DFT results

Q: What does DFT-r2SCAN give for the Σ17 (334)[1-10] symmetric tilt grain boundary in bcc Nb?
A: The shortest Nb-Nb distance is 2.51 Å.